{"compound": "LiPtH2F8", "space_group": "P-1", "method": "r2SCAN+rVV10 shifted to the HSE06 gap", "n(589 nm)": 1.03}